Calculated properties

| Formula | Case | Functional | Remark | Result |
|---|---|---|---|---|
| amorphous mixed oxide of indium, gallium and zinc in the atomic proportions 2:2:1 | O atom (bonded to 2 In and 1 Ga at 1.83 to 2.24 Å), pristine structure from quench run 2 | LAK on r2SCAN geometries | such values missed their lab check; a learned potential made the glass; the sign means little, as η is near 1 | ¹⁷O C_Q 3.49 MHz |
| glassy InGaZnO4 | O atom (bonded to 1 In and 2 Ga; to 1 In, 2 Ga and 1 Zn without the defect; 2.49 Å from the defect) at an O vacancy holding one H (charge +1; as H on metal; the missing O was bonded to 2 In, 1 Ga and 1 Zn; nearest metals Ga at 1.7 Å, In at 2.4 Å, Zn at 2.6 Å, In at 2.8 Å and Zn at 3.2 Å) | LAK on r2SCAN geometries | such values missed their lab check; a learned potential made the glass | ¹⁷O C_Q 4.90 MHz |
| amorphous mixed oxide of indium, gallium and zinc in the atomic proportions 4:2:3 | O atom (bonded to 2 In and 1 Ga; 2.71 Å from the defect) at an O vacancy (charge +2; the missing O was bonded to 2 In, 1 Ga and 1 Zn; nearest metals Zn at 2.0 Å, In at 2.2 Å, Ga at 2.3 Å, In at 2.6 Å and Zn at 3.1 Å) | LAK on r2SCAN geometries | such values missed their lab check; a learned potential made the glass | ¹⁷O C_Q 4.50 MHz |
| In-Zn-O in the amorphous phase (In:Zn at. ratio 1:2) | O atom (bonded to 1 In and 3 Zn at 1.95 to 2.21 Å), pristine structure from quench run 2 | HSE06 on r2SCAN geometries | such values missed their lab check; a learned potential made the glass | ¹⁷O C_Q -3.08 MHz |
| amorphous mixed oxide of indium, gallium and zinc in the atomic proportions 5:1:3 | O atom (bonded to 2 In and 1 Zn; to 3 In and 1 Zn without the defect; 2.37 Å from the defect) at an O vacancy (charge 0; the missing O was bonded to 3 In and 1 Ga; nearest metals In at 2.0 Å, In at 2.1 Å, In at 2.3 Å, Ga at 2.6 Å and In at 3.5 Å) | HSE06 on r2SCAN geometries | such values missed their lab check; a learned potential made the glass; it may ionize in a larger cell | ¹⁷O C_Q 4.83 MHz |
| amorphous In-Ga-Zn oxide (In:Ga:Zn = 1:1:4) | O atom (bonded to 1 In and 3 Zn; 3.93 Å from the defect) at interstitial H (charge -1; as H on metal; nearest metals Zn at 1.6 Å, Zn at 2.0 Å, Zn at 2.5 Å, Zn at 2.7 Å and Zn at 3.1 Å) | r²SCAN | such values missed their lab check; a learned potential made the glass; usually not the lowest form at this charge | ¹⁷O C_Q 2.17 MHz; EFG asymmetry parameter η 0.88 |
| amorphous In-Ga-Zn oxide (In:Ga:Zn = 4:1:1) | O atom (bonded to 2 In and 2 Ga at 1.93 to 2.27 Å), defect-free, quenched sample 3 | r²SCAN | such values missed their lab check; a learned potential made the glass | ¹⁷O C_Q 3.83 MHz; EFG asymmetry parameter η 0.26 |
| amorphous mixed oxide of indium, gallium and zinc in the atomic proportions 2:1:1 | O atom (bonded to 3 In and 1 Zn; 2.82 Å from the defect) at an O vacancy holding two H (charge 0; as two H on metals; the missing O was bonded to 1 In, 1 Ga and 2 Zn; nearest metals In at 1.9 Å, Ga at 2.0 Å, Zn at 2.1 Å, Zn at 2.2 Å and Zn at 3.6 Å) | LAK on r2SCAN geometries | such values missed their lab check; a learned potential made the glass | ¹⁷O C_Q -2.02 MHz |